Computed values

When silicon-site silver (AgSi) in low quartz (SiO2) (net spin 1 μB at charge -2 and 0 μB at charge -3, in a metastable form at charge -3) is calculated with r2SCAN (remark: an unsure charge correction; one vibration describes it poorly; such values missed their lab check), the Huang–Rhys factor on the q = -2 potential energy surface, starting from the q = -3 structure is 68, the accepting-mode phonon energy ħΩ for charge state -2, along the -2/-3 configuration coordinate is 20 meV, the Huang–Rhys factor on the q = -3 potential energy surface, starting from the q = -2 structure is 36, the accepting-mode phonon energy ħΩ for charge state -3, along the -2/-3 configuration coordinate is 28 meV and the emission linewidth at 0 K for hole capture by the -3 charge state is 0.51 eV.

When gallium-site zirconium adjacent to a missing gallium atom (ZrGa–VGa) in beta-Ga2O3 [C2/m] (on the Ga site with 4 O neighbours at a mean 1.84 Å and the Ga site with 4 O neighbours at a mean 1.84 Å, net spin 2 μB at charge +2 and 1 μB at charge +1) is calculated with r2SCAN (remark: the same atoms are lower as another defect; one charge is never the lowest (negative U); the spin is unsure; the pair isn't bound at some charges; one vibration describes it poorly; from an extrapolated curve; such values missed their lab check), the Huang–Rhys factor on the q = +2 potential energy surface, starting from the q = +1 structure is 56.

When a missing arsenic atom adjacent to the hydrogen interstitial (V_As–H_i) in zinc-blende GaAs [F-43m] (net spin 0 μB at charge +2 and 1 μB at charge +1, in a metastable form at charge +1) is calculated with HSE06 (remark: one charge is never the lowest (negative U); one vibration describes it poorly; such values missed their lab check), the Huang–Rhys factor on the q = +2 potential energy surface, starting from the q = +1 structure is 44, the accepting-mode phonon energy ħΩ for charge state +2, along the +2/+1 configuration coordinate is 12 meV, the Huang–Rhys factor on the q = +1 potential energy surface, starting from the q = +2 structure is 32, the accepting-mode phonon energy ħΩ for charge state +1, along the +2/+1 configuration coordinate is 13 meV, the emission FWHM at 0 K for electron capture in charge state +2 is 0.09 eV and the emission linewidth at 0 K for hole capture by the +1 charge state is 0.18 eV.

When nitrogen-site arsenic adjacent to a nitrogen self-interstitial (As_N–N_i) in wurtzite GaN [P63mc] (net spin 0 μB at charge +3 and 1 μB at charge +2) is calculated with r2SCAN (remark: it has rearranged away from the named sites; one charge is never the lowest (negative U); one vibration describes it poorly; from an extrapolated curve; such values missed their lab check), the Huang–Rhys factor on the q = +2 potential energy surface, starting from the q = +3 structure is 100.

We ran HISS on Sb on Y's site in cubic Y2O3 [Ia-3] (on the Y site with 6 O neighbours at a mean 2.28 Å, net spin 0 μB at charge 0 and 1 μB at charge -1, in a metastable form at charge 0) (remark: one charge is never the lowest (negative U); one vibration describes it poorly; from an extrapolated curve; such values missed their lab check) and found that its Huang–Rhys factor on the q = -1 potential energy surface, starting from the q = 0 structure is 98.